Simulation summary

- HfN₄Ti₃(011̄5) surface (R3̄m, #166): r²SCAN surface energy 1.90 J m⁻²
- Na₂PdSe₂(011) surface (Cmc2₁, #36): r2SCAN+rVV10 (remark: may be polar) surface energy 0.57 J m⁻²
- Bi₈CuGa₁₅P₈(203̄) surface (C2, #5): r2SCAN+rVV10 surface energy 0.70 J m⁻²
- Zr4Zn2S (C2/m), (001) surface: r²SCAN surface energy 1.66 J m⁻²
- AsB₆(0001) surface (R3̄m, #166): r2SCAN+rVV10 (remark: may be polar) surface energy 3.10 J m⁻²
- BiInNb₆(321) surface (Pm3̄, #200): r²SCAN surface energy 1.99 J m⁻²
- O₈TiZr₃(110) surface (I4̄2m, #121): r²SCAN surface energy 1.58 J m⁻²
- Ni₄Sn₂Sr(100) surface (I4/mcm, #140), spin-unpolarized: r²SCAN surface energy 1.12 J m⁻²